Formula  Space group  Case  Method  Result
orthorhombic Na₃HF₂  Immm, orthorhombic  -  SevenNet-0 (machine-learned potential)  shear modulus (VRH average) 25.61 GPa; E_Hill 60.56 GPa; νH 0.183; polycrystalline P-wave velocity 5.414 km s⁻¹; S-wave velocity of the polycrystalline material 3.373 km s⁻¹; θD from the mean sound velocity 467.4 K
triclinic RbCsHOCl  P1, triclinic  -  GAM  shear modulus (VRH average) 4.12 GPa; E_Hill 11.12 GPa; νH 0.350; polycrystalline P-wave velocity 2.385 km s⁻¹; S-wave velocity of the polycrystalline material 1.145 km s⁻¹
rhombohedral ordered Ba₀.₅Sr₀.₅Te  R3̄m, rhombohedral  -1.5% [112̄0] uniaxial strain  r2SCAN  mean atomic volume 40.5 Å^3/atom
beta-MoB  -  +1% (010) biaxial strain, out-of-plane dimension fixed  HSE06  softest optical mode frequency at q = 0 (negative if unstable) 196.6 cm-1